DFT results

compound & symmetry & case & theory & remark & result \\
\hline
LaInS$_{3}$ & Pnma & - & r2SCAN + spin-orbit coupling & The undoped crystal's own electrons and holes change the coefficient by 10 μV/K or more up to 10¹⁸ per cm³ at 900 K, and the second set's often at heavier doping and lower temperature too. Those values hang on the gap, and on giving electrons and holes the same relaxation time. r2SCAN usually makes a gap too narrow. HSE06 gives these bands a gap of 1.79 eV & undoped thermopower S at 600 K with relaxation time inversely proportional to the DOS -968 μV K⁻¹ \\
CeThIr$_{2}$P$_{2}$ & P$\bar{3}$m1 & Ir-193 Moessbauer spectrometry & r2SCAN & - & Ir quadrupole splitting 6.65 mm/s; electric field gradient (EFG) V$_{zz}$ at iridium nuclei 43.1 ×10²¹ V/m²; EFG asymmetry parameter η at the Ir site 0.03 \\